crystal, symmetry, system, method, result
Ta5CdS12, P31m, pair arrangement: intermediate, r2SCAN, density of states within about 0.4 eV of the Fermi energy 0.319 states/eV per atom
(100)-oriented Pb4SnSe2Te3 surface, I4mm, t_film = 6.7 Å, HSE06, calculated band gap 0.51 eV
Pt2Ni3, R-3m, -, PBEsol+DMFT, largest long-lived d-shell local moment in the paramagnetic state 0.480 Bohr magnetons; largest equal-time local magnetic moment of any d shell 1.059 Bohr magnetons
ZrTiNb2I12, C2/m, -, MS-B86bl, calculated band gap 0.00 eV